We ran HSE06 on r2SCAN geometries on an O atom (neighbours Zn at 1.97 Å (which has 4 O), In at 2.18 Å (6 O), In at 2.21 Å (5 O), In at 2.27 Å (4 O); 2.56 Å from the defect) at an O vacancy with one H 3.7 Å away (charge 0; as H on metal; the missing O was bonded to 2 In and 1 Ga; the metals nearest to the vacant site are In at 2.0 Å, Zn at 2.2 Å, Zn at 2.6 Å, Zn at 2.7 Å and Ga at 2.9 Å) in amorphous InGaZnO4 (cooled at 270 K/ps) (remark: not checked against measurements; a learned potential made the glass; it may ionize in a larger cell) and found that its ¹⁷O isotropic hyperfine coupling constant is -146 MHz, its smallest-magnitude principal value of the ¹⁷O hyperfine tensor is -132 MHz, its principal value of A(¹⁷O) with the second-largest magnitude is -132 MHz and its principal value of A(¹⁷O) with the largest magnitude is -175 MHz.